crystal & symmetry & case & theory & remark & result \\
\hline
Ni3IrSe8 & - & neutral Se vacancy (next to 3 Ni) in a sheet, 36-atom cell & BLYP & doubtful & work function Φ 4.97 eV \\
orthorhombic CuPtLa2Ge4 & Amm2, #38 & (010) facet, 10.9 Å film & r2SCAN+SOC & - & work function Φ 3.82 eV \\
orthorhombic PdIrNb2Si2 & Pmc21, #26 & (010) facet, 7.3 Å film & hybrid DFT (HSE06) & - & theoretical bandgap energy 0.00 eV \\
Ge5S2Se2Te & R3m & (11-20) surface, 3.9 Å film & DFT (r2SCAN) & - & surface energy per unit area 0.18 J m-2 \\
Ca2Cu4AlGe3 & C222 & Au substituting for Cu (site 3 of 3), 1 in 12 & hybrid DFT (HSE06) & - & electronic density of states near the Fermi level (within about 0.4 eV) 0.324 states/eV per atom \\
Heusler InCu2Ti & Fm-3m, #225 & neutral Ti on the Cu site, 32-atom cell & DFT (r2SCAN) & - & average outward displacement of the defect's nearest neighbors 0.052 angstrom; maximum host-atom displacement 0.065 angstrom \\
tetragonal PdTi4S8 & I-4m2, #119 & (001) facet, 9.9 Å film & vdW-DF & doubtful & work function Φ 5.38 eV \\
tetragonal BiIn2Sb & P-4m2, #115 & - & DFT-PBEsol & - & energy of mixing ΔE_mix (reference states: InSb and InBi, both in space group F-43m) 4.777 meV/atom \\
trigonal Hf2YBa3O9 & P-3m1, #164 & neutral Ba vacancy (site 2 of 2), 30-atom cell, from the pure elements & DFT (r2SCAN) & - & E_form 9.92 eV \\
hexagonal WTaGe & P-62m, #189 & - & DFT-PBEsol & - & electronic density of states near the Fermi level (within about 0.4 eV) 0.395 states/eV per atom \\
Mg7ZnO8 & Pmmm & N substituting for O (site 1 of 4), 1 in 16 & MS-PBEl & - & total spin moment per cell 0.999 Bohr magnetons; largest single-site spin moment (m_max) 0.505 Bohr magnetons \\
orthorhombic NiPtCo4Fe4 & Amm2, #38 & - & DFT-PBEsol & - & enthalpy of formation -0.01 eV atom⁻¹ \\
monoclinic AlAg2 & Cm, #8 & neutral Ag vacancy (site 1 of 4), 36-atom cell, Al-rich & hybrid DFT (HSE06) & doubtful: it includes the strain energy of another functional's geometry & E_form 0.73 eV \\
ScAsO4 & P21/c & - & LAK & - & average volume per atom 10.6 Å3/atom \\
orthorhombic Si2CGe & Pmm2, #25 & - & r2SCAN-L & - & electronic density of states near the Fermi level (within about 0.4 eV) 0.088 states/eV per atom \\
triclinic SnHfS3Se & P-1, #2 & P dopant on a Se site, 1 in 4 & r2SCAN+D3(BJ) & - & lattice parameter a 3.653 angstrom; b lattice parameter 6.368 angstrom; lattice constant c 12.36 angstrom; avg. dopant–NN distance (3 neighbors) 2.548 angstrom; volume change per atom -2.076 % \\